| Formula | Space group | Functional | Remark | Total magnetic moment per atom [μ_B/atom] |
|---|---|---|---|---|
| HgHoNi | P-62m, no. 189 | DFT (r2SCAN) | 4f moments left out | 0.00 |